Calculated properties

CuAl2 (I4/mcm), Ru on Al's site by RPBE + defect scattering theory (remark: not checked against measurements) => direction-averaged residual resistivity per atomic percent in the dilute limit 15.4 μΩ cm per at.%